Simulation summary

[r2SCAN + T-matrix and Boltzmann transport] 4H-silicon carbide, W in an interstitial position, 4H stacking, 1 × 10²⁰ uncharged defects per cubic centimetre (remark: this method missed its lab check): κ_lat perpendicular to c at 300 K = 102 W/(m K), c-axis lattice thermal conductivity κL at 300 K = 97.6 W/(m K)